Calculated properties

Calculations on Mg2Ga2Se3Te2 (P-3m1) with r2SCAN+D3(BJ) yield a calculated band gap of 1.4 eV.
Calculations on CdHg6Te7 (R3m) with Stillinger-Weber (force field) yield a bulk modulus of 42 GPa.
With PET-MAD-S 1.6 (machine-learned potential), we obtain for Rb2SeCl4Br2 (I4/mmm) a formation energy of -1.3 eV/atom.
Calculations on TaNb5As2P4 (Imm2) (-2% biaxial strain in the (001) plane) with PET-OMAD-S (machine-learned potential) yield a lowest optical phonon at the zone centre (negative if imaginary) of 54.65 cm⁻¹.
With BEEF-vdW, we obtain for Cs2PbCl2At2 (I4/mmm) (-2% uniaxial strain along [110]) an energy relative to the unstrained cell of 1.430 meV/atom and a uniaxial stress, positive in tension of -0.447 GPa.
Calculations on ZnIr2Sn2 (P-3m1) with HSE06 yield a bulk modulus of 163 GPa.
With HSE06, we obtain for Cu3Sn (P63/mmc) a lowest optical phonon at the zone centre (negative if imaginary) of 87.06 cm⁻¹.
With HSE06, we obtain for LaScCu2O2Te2 (P4mm) a calculated band gap of 1.1 eV.
Calculations on zinc metavanadate (ZnV2O6) (Amm2) with SOGGA yield a formation energy of -2.1 eV/atom.
Calculations on V2PdCu (P4/mmm) with PBEsol (remark: without LO-TO splitting) yield a highest zone-center phonon frequency of 260 cm-1.
With HSE06, we obtain for CoNiAgIr (Pmm2) (+1% uniaxial strain along [010]) a calculated band gap of 0.0 eV.
Calculations on SnGeSi2O8 (Immm) with r2SCAN yield a formation energy of -2.3 eV/atom.